formula, symmetry, system, functional, result, measured
La3Sn4Bi, I4/mcm, "neutral La vacancy (V_La) (8-fold site), 32-atom cell", HSE03, "near-Fermi-level density of states (DOS, window half-width ≈ 0.4 eV) 0.448 states/eV per atom", -
HfMoGe, Pnma, -, rev-vdW-DF2, "near-Fermi-level density of states (DOS, window half-width ≈ 0.4 eV) 0.464 states/eV per atom", -
Co5Pd2Ni, R3m, "Al-for-Co substitution (Al_Co) (site 2 of 5), 5% Al", DFT (r2SCAN), "near-Fermi-level density of states (DOS, window half-width ≈ 0.4 eV) 0.952 states/eV per atom; spin polarisation in the vicinity of the Fermi level -68.00 %; maximum spin magnetic moment on a single atom 1.954 μ_B", -
InAl5P3As3, P3m1, "neutral P-on-As antisite (site 1 of 3), 36-atom cell", SCAN, "near-Fermi-level density of states (DOS, window half-width ≈ 0.4 eV) 0.213 states/eV per atom", -
TiMo2, I4/mmm, "Zr-for-Ti substitution (Zr_Ti), 1 in 9", r²SCAN+SOC, "near-Fermi-level density of states (DOS, window half-width ≈ 0.4 eV) 0.844 states/eV per atom", -
PrCu2Ge2, I4/mmm, -, DFT (r2SCAN), "near-Fermi-level density of states (DOS, window half-width ≈ 0.4 eV) 0.471 states/eV per atom; spin polarisation in the vicinity of the Fermi level 39.87 %; maximum spin magnetic moment on a single atom 1.962 μ_B", ordered moment 2.53 μB (for Pr)
GdNiAl, P-62m, "Zr substituting for Gd, 1 in 9", DFT (r2SCAN), "near-Fermi-level density of states (DOS, window half-width ≈ 0.4 eV) 0.679 states/eV per atom; spin polarisation in the vicinity of the Fermi level 5.93 %; total spin magnetic moment of the cell 58.81 μ_B; maximum spin magnetic moment on a single atom 7.165 μ_B", -
Ca2MgAu3Al4, P-4m2, -, DFT-PBEsol, "near-Fermi-level density of states (DOS, window half-width ≈ 0.4 eV) 0.500 states/eV per atom", -
Ca3Sc3ZnS8, R-3m, "P-for-S substitution (P_S) (6-fold site), 1 in 16", hybrid DFT (HSE06), "near-Fermi-level density of states (DOS, window half-width ≈ 0.4 eV) 0.147 states/eV per atom", -
CaAgGe2, Pnma, -, r²SCAN+SOC, "near-Fermi-level density of states (DOS, window half-width ≈ 0.4 eV) 0.241 states/eV per atom", -
CoPt2Cu4, P1, -, optB88-vdW, "near-Fermi-level density of states (DOS, window half-width ≈ 0.4 eV) 0.749 states/eV per atom; spin polarisation in the vicinity of the Fermi level -51.78 %; maximum spin magnetic moment on a single atom 1.657 μ_B", -
ScV4Al8, I4/mmm, "Zn substituting for Al (10-fold site), 1 in 16", DFT (LDA), "near-Fermi-level density of states (DOS, window half-width ≈ 0.4 eV) 0.756 states/eV per atom", -